DFT results

* MgO(111) (hydroxylated, bridging OH: 13.1 nm⁻²), surface Mg atom (bonded to 5 O, and to F of the adsorbate; 1.1 Å below the adsorbate-free surface's top heavy atom; Mg-O 2.01 to 2.12 Å, Mg-adsorbate F 1.98 Å; one of 2 alike) beside reacted WF6 (split into F5OW (with O from the slab, with no bond to the surface) and F (on Mg)), coverage = 1.09/nm2: r2SCAN on r2SCAN+rVV10 geometries (remark: other products may be lower) ground-state QTAIM charge of Mg 1.67 e, Bader charge of Mg with the core hole (hole charge included) 2.32 e